{"compound": "reaction AuCl₃(g) + e⁻ → AuCl₂⁺(g) + Cl⁻(g) + e⁻", "method": "CCSD(T)//ωB97X-D3(BJ)", "remark": "not checked against measurements; a ground state's spin is unsure", "thermochemical threshold energy at 0 K [eV]": 8.63}
{"compound": "process e⁻ + HfCl(OH) → HfCl + OH⁻ (dissociative attachment, gas phase)", "method": "ωB97M-V//ωB97X-D3(BJ)", "remark": "not checked against measurements; the spin-orbit correction may lower a closed shell slightly too much", "thermochemical threshold energy at 0 K [eV]": 4.06}
{"compound": "the gas-phase ion-pair formation e⁻ + MnCl(CO) → MnCl⁻ + CO⁺ + e⁻", "method": "CCSD(T)//ωB97X-D3(BJ)", "remark": "not checked against measurements; spin-contaminated", "thermochemical threshold energy at 0 K [eV]": 12.97}
{"compound": "gas-phase dissociative electron attachment e⁻ + Sn(hmds) → Sn⁻ + hmds", "system": "hmds: bis(trimethylsilyl)amido", "method": "r2SCAN-D4//ωB97X-D3(BJ)", "remark": "not checked against measurements", "thermochemical threshold energy at 0 K [eV]": 1.74}
{"compound": "process e⁻ + SiCl(OH)₂ → SiCl(OH) + OH⁻ (dissociative attachment, gas phase)", "method": "PBE0-D3(BJ)//ωB97X-D3(BJ)", "remark": "not checked against measurements", "thermochemical threshold energy at 0 K [eV]": 1.89}
{"compound": "the gas-phase dissociative ionization e⁻ + YCl3(SMe2) → YCl3⁺ + Me2S + 2 e⁻", "method": "PBE0-D3(BJ)//ωB97X-D3(BJ)", "remark": "not checked against measurements", "thermochemical threshold energy at 0 K [eV]": 11.70}
{"compound": "gas-phase DEA channel RuI(CO)₂ + e⁻ → RuI(CO)⁻ + CO", "method": "r2SCAN-D4//ωB97X-D3(BJ)", "remark": "not checked against measurements", "thermochemical threshold energy at 0 K [eV]": -0.18}
{"compound": "Pd(OAc) + rearranged OAc⁺ + 2e⁻ channel in the electron ionization of gas-phase Pd(OAc)₂", "method": "B2GP-PLYP-D3(BJ)//ωB97X-D3(BJ)", "remark": "not checked against measurements", "thermochemical threshold energy at 0 K [eV]": 11.06}
{"compound": "the gas-phase dissociative electron attachment e⁻ + Mo(OMe) → Mo + OCH3⁻", "method": "B2GP-PLYP-D3(BJ)//ωB97X-D3(BJ)", "remark": "not checked against measurements", "thermochemical threshold energy at 0 K [eV]": 1.64}
{"compound": "dissociative electron ionisation of an isolated MoOFCl molecule into MoOF⁺, atomic chlorine and 2 outgoing electrons", "method": "PBE0-D3(BJ)//ωB97X-D3(BJ)", "remark": "not checked against measurements", "thermochemical threshold energy at 0 K [eV]": 12.85}
{"compound": "the gas-phase dissociative electron attachment e⁻ + GaHEt2 → GaEt2⁻ + H", "method": "B2GP-PLYP-D3(BJ)//ωB97X-D3(BJ)", "remark": "not checked against measurements", "thermochemical threshold energy at 0 K [eV]": 2.33}
{"compound": "reaction CoI(CO)(g) + e⁻ → Co(CO)⁺(g) + I⁻(g) + e⁻", "method": "ωB97M-V//ωB97X-D3(BJ)", "remark": "not checked against measurements", "thermochemical threshold energy at 0 K [eV]": 7.16}
{"compound": "gas-phase dissociative electron attachment e⁻ + Rh(CO)(CNMe) → Rh(CO) + CNMe⁻ (as loosely held pieces)", "system": "CNMe: methyl isocyanide", "method": "r2SCAN-D4//ωB97X-D3(BJ)", "remark": "not checked against measurements", "thermochemical threshold energy at 0 K [eV]": 2.07}
{"compound": "gas-phase ion-pair formation e⁻ + TaCl4(OMe) → TaCl4⁻ + OCH3⁺ (rearranged) + e⁻", "method": "B2GP-PLYP-D3(BJ)//ωB97X-D3(BJ)", "remark": "not checked against measurements; a ground state's spin is unsure", "thermochemical threshold energy at 0 K [eV]": 9.68}
{"compound": "CO + Cl⁻ channel of DEA to gaseous ClCO", "method": "B2GP-PLYP-D3(BJ)//ωB97X-D3(BJ)", "remark": "not checked against measurements", "thermochemical threshold energy at 0 K [eV]": -3.20}
{"compound": "gas-phase DEA channel TaF₅(CO) + e⁻ → TaF₅⁻ + CO", "method": "PBE0-D3(BJ)//ωB97X-D3(BJ)", "remark": "not checked against measurements", "thermochemical threshold energy at 0 K [eV]": -0.72}
{"compound": "gas-phase dissociative ionization e⁻ + IrMeF → IrF + CH3⁺ + 2 e⁻", "method": "ωB97M-V//ωB97X-D3(BJ)", "remark": "not checked against measurements; includes a large, rough spin-orbit shift; a ground state's spin is unsure", "thermochemical threshold energy at 0 K [eV]": 12.48}
{"compound": "gas-phase dissociative electron attachment e⁻ + MoO2Cl2(NHMe2) → MoO2Cl(NHMe2) + Cl⁻", "method": "r2SCAN-D4//ωB97X-D3(BJ)", "remark": "not checked against measurements", "thermochemical threshold energy at 0 K [eV]": 0.03}
{"compound": "gas-phase dissociative ionization e⁻ + InMe2(NHtBu) → InMe(NHtBu)⁺ + CH3 + 2 e⁻", "method": "ωB97M-V//ωB97X-D3(BJ)", "remark": "not checked against measurements", "thermochemical threshold energy at 0 K [eV]": 8.61}
{"compound": "the gas-phase dissociative ionization e⁻ + AlMe(NiPr2) → Al(NiPr2)⁺ + CH3 + 2 e⁻", "method": "ωB97M-V//ωB97X-D3(BJ)", "remark": "not checked against measurements", "thermochemical threshold energy at 0 K [eV]": 8.99}
{"compound": "SbBr + Br⁻ channel of DEA to gaseous SbBr₂", "method": "ωB97M-V//ωB97X-D3(BJ)", "remark": "not checked against measurements", "thermochemical threshold energy at 0 K [eV]": -0.64}
{"compound": "TiH + Cl⁺ + 2e⁻ channel in the electron ionization of gas-phase TiHCl", "method": "r2SCAN-D4//ωB97X-D3(BJ)", "remark": "not checked against measurements", "thermochemical threshold energy at 0 K [eV]": 17.88}
{"compound": "gas-phase dissociative ionization e⁻ + Ti(NH2)2(NMe2) → Ti(NH2)(NMe2) + NH2⁺ + 2 e⁻", "method": "CCSD(T)//ωB97X-D3(BJ)", "remark": "not checked against measurements; a structure keeps a stray imaginary mode", "thermochemical threshold energy at 0 K [eV]": 15.39}
{"compound": "BFBr + F⁻ channel of DEA to gaseous BF₂Br", "method": "PBE0-D3(BJ)//ωB97X-D3(BJ)", "remark": "not checked against measurements", "thermochemical threshold energy at 0 K [eV]": 3.77}
{"compound": "gas-phase dissociative ionization e⁻ + GeMeI → GeI + CH3⁺ + 2 e⁻", "method": "r2SCAN-D4//ωB97X-D3(BJ)", "remark": "not checked against measurements", "thermochemical threshold energy at 0 K [eV]": 12.57}
{"compound": "gas-phase dissociative electron attachment e⁻ + Nb(NEt2)2 → Nb(NEt2)⁻ + NEt2", "method": "r2SCAN-D4//ωB97X-D3(BJ)", "remark": "not checked against measurements", "thermochemical threshold energy at 0 K [eV]": 3.13}
{"compound": "dissociative electron ionisation of an isolated TeI₃ molecule into TeI₂⁺, atomic iodine and 2 outgoing electrons", "method": "B2GP-PLYP-D3(BJ)//ωB97X-D3(BJ)", "remark": "not checked against measurements", "thermochemical threshold energy at 0 K [eV]": 8.77}
{"compound": "CF₃CFCN + F⁺ + 2e⁻ channel in the electron ionization of gas-phase C₂F₅CN", "system": "parent molecule: pentafluoropropionitrile", "method": "CCSD(T)//ωB97X-D3(BJ)", "thermochemical threshold energy at 0 K [eV]": 21.91}
{"compound": "the gas-phase dissociative ionization e⁻ + SnCl4(py) → SnCl3(py)⁺ + Cl + 2 e⁻", "system": "py: pyridine", "method": "ωB97M-V//ωB97X-D3(BJ)", "remark": "not checked against measurements", "thermochemical threshold energy at 0 K [eV]": 9.78}
{"compound": "electron-attachment-induced fragmentation of vapor-phase IrH(PF₃)₄ into Ir(PF₃)₄⁻ and neutral H", "method": "B2GP-PLYP-D3(BJ)//ωB97X-D3(BJ)", "remark": "not checked against measurements", "thermochemical threshold energy at 0 K [eV]": -0.57}
{"compound": "gas-phase DEA channel AlCl₃(PH₃) + e⁻ → AlCl₃⁻ + PH₃", "method": "B2GP-PLYP-D3(BJ)//ωB97X-D3(BJ)", "remark": "not checked against measurements", "thermochemical threshold energy at 0 K [eV]": -0.47}
{"compound": "gas-phase ion-pair formation e⁻ + YH(OMe)2 → YH(OMe)⁺ + OCH3⁻ + e⁻", "method": "PBE0-D3(BJ)//ωB97X-D3(BJ)", "remark": "not checked against measurements", "thermochemical threshold energy at 0 K [eV]": 9.06}